Calculated properties

Crystal  System  Functional  Remark  Result
bare Si(100) p(2x2) slab with tilted dimers  one impact of a neutral 12 eV H atom, perpendicular impact, aimed 1.79 Å laterally from a surface Si at the very top and 0.84 Å from a deeper Si 1.4 Å beneath the top, 0 K slab, at the instant of greatest force on the projectile  r2SCAN+rVV10 on r2SCAN geometries  not checked against measurements; one trajectory, not a mean  potential energy (relative to the slab at rest and the projectile far away) 2.37 eV
single Co adatom on Al(111) with 0.25 ML Si substituted into the top layer  -  r2SCAN+rVV10  the added element's arrangement is assumed  distance to the nearest Al atom (at the easiest hop's saddle) 2.39 Å; height above the clean surface's outermost atom (at the easiest hop's saddle) 1.70 Å; magnitude of its Hirshfeld spin moment (at the easiest hop's saddle) 1.89 μB
H-capped Si0.5Ge0.5(100)-(2×1) surface (one H per dimer atom) to which 6.5 O per nm² have been added  recoil ejection of O from the surface, single trajectory, O bonded to 2 Si atoms of the slab and 1.21 Å lower than the highest atom, given 12.02 eV of kinetic energy along the outward normal, 1.22 nm² supercell, T = 0 K  r2SCAN molecular dynamics  -  magnetic moment within the O's atomic spheres (at 4.59 fs) 0.00 μB; magnetic moment within the O's atomic spheres (at 9.86 fs) 0.00 μB; magnetic moment within the O's atomic spheres (at 15.27 fs) 0.48 μB; magnetic moment within the O's atomic spheres (at 23.46 fs) 1.05 μB; magnetic moment within the O's atomic spheres (at 34.49 fs) 1.13 μB; magnetic moment within the O's atomic spheres (at 50.24 fs) 1.24 μB
fluorinated wurtzite ZnO(10-10) slab, 11.9 F per nm²  reacted HBr (split into Br (on Zn) and H (on O)), at a coverage of 0.75/nm²  r2SCAN on r2SCAN+rVV10 geometries  the surface is metastable, as it has a lower form; other products may be lower  shift of the vacuum level by the adsorbate (relative to the adsorbate-free surface) -0.09 eV